Calculated properties

| crystal | symmetry | case | method | remark | result |
|---|---|---|---|---|---|
| Ag2LaSrGe2 | P-3m1 | - | vdW-DF-cx | doubtful: it relaxed to a cell whose proportions differ from the given one's by over 8% | density of states within about 0.2 eV of the Fermi level 0.567 states/eV per atom |
| ZnLiRbF6 | P312 | under uniaxial strain of +1.5% in the [0001] direction | LAK | doubtful: the average over energy may be far from the value at the Fermi level itself, and can even change the other way | density of states within about 0.2 eV of the Fermi level 1.130 states/eV per atom |
| RuWO5 | I4mm | - | OFR2 | - | density of states within about 0.2 eV of the Fermi level 0.488 states/eV per atom; spin polarisation near the Fermi level -24.48 %; largest spin moment on one atom 0.665 μB |
| Al5Cu4Ru | P4/mmm | - | hybrid DFT (HSE06) | - | density of states within about 0.2 eV of the Fermi level 0.187 states/eV per atom |
| CaMgAu2 | P4/mmm | - | hybrid DFT (HSE06) | - | density of states within about 0.2 eV of the Fermi level 0.353 states/eV per atom; mean Fermi velocity 8.529 10⁵ m/s; shear modulus (Hill average) 25.27 GPa; Young's modulus (Hill average) 66.84 GPa; elastic constant C11 78.07 GPa; elastic constant C12 56.17 GPa |
| CsCl-type AlPd | - | +3.38% shear deformation between [110] and [001] | HSEsol | - | density of states within about 0.2 eV of the Fermi level 0.253 states/eV per atom; mean Fermi velocity 12.71 10⁵ m/s; energy relative to the unstrained cell 3.957 meV/atom; shear stress 2.636 GPa |
| ZrRhAl5 | P4/mmm | - | PBEsol+SOC | - | density of states within about 0.2 eV of the Fermi level 0.335 states/eV per atom |
| ZnAu2Y2 | Cmmm | - | DFT (r2SCAN) | - | density of states within about 0.2 eV of the Fermi level 0.708 states/eV per atom |